{"compound": "cubic Pd₃Al intermetallic", "space_group": "Fm3̄m", "method": "PBEsol", "volume [Å³/atom]": 14}